We ran rev-vdW-DF2 on CHOH* on O-precovered Mo(110), 10.7 O nm⁻² (1.12 nm² surface supercell) (remark: this method missed its lab check on clean surfaces; an adsorbed state may be short-lived; the layer has a lower arrangement that the search missed) and found that its shift in adsorption energy vs. the clean surface (positive if weaker) is 0.21 eV.